{"formula": "RhPt3B", "sg": "Immm", "xc": "DFT-r2SCAN", "mean atomic volume [Å3/atom]": 13.7}
{"formula": "YMgRh4Al2", "sg": "P4/mmm", "xc": "DFT-r2SCAN", "bulk elastic modulus [GPa]": 160}